Simulation summary

Sr₂CdSb₂ (space group Cmc2₁, no. 36) by HSE06 => calculated smallest direct band-gap energy E_g,dir 1.27 eV
ordered CdAs₀.₅P₀.₅ (space group P2₁/c, no. 14) by HSEsol => calculated smallest direct band-gap energy E_g,dir 1.07 eV, calculated density 6.25 g/cm3, decomposition energy (negative if stable) 44 meV atom⁻¹
Hf6WO6N6 (space group R-3) by HSE06 => calculated smallest direct band-gap energy E_g,dir 2.97 eV
ordered Mg₀.₇₅Cd₀.₂₅Sb₂ (space group C222, no. 21) by HSE06 => calculated smallest direct band-gap energy E_g,dir 1.30 eV
Tl₂PtAs₄Se₈ (space group P1̄, no. 2) by HSE06 => calculated smallest direct band-gap energy E_g,dir 1.70 eV, calculated band gap with SOC 1.39 eV
Fe2PdF6 (space group P42/mnm) by r²SCAN+U => calculated smallest direct band-gap energy E_g,dir 0.81 eV, calculated band gap with SOC 0.79 eV
BaCuBSe₃ (space group P2₁, no. 4) by HSEsol => calculated smallest direct band-gap energy E_g,dir 2.96 eV, calculated band gap with SOC 2.77 eV, calculated density 5.00 g/cm3, decomposition energy (negative if stable) 41 meV atom⁻¹
ordered InSe₀.₂₅S₀.₇₅ (space group Cc, no. 9) by HSE06 => calculated smallest direct band-gap energy E_g,dir 2.37 eV